Computed values

| Compound | Space group | Method | Energy relative to the R-3m structure [meV/atom] |
|---|---|---|---|
| MgCdO₂ | R3m, #160 | RPA@r2SCAN | 93.85 |